Simulation summary

| compound | space group | system | method | surface energy [J/m2] |
|---|---|---|---|---|
| Cu3AgBe4 | P4/mmm | (001)-oriented surface | r2SCAN | 1.36 |